DFT results

## RhH2Cl + H2 → RhH3 + HCl (gas-phase protonolysis)
ωB97X-D3(BJ) results
entropy of reaction at 298 K and 1 bar: 9.8 J/(mol K)
change in zero-point energy on reaction: 4.5 kJ mol⁻¹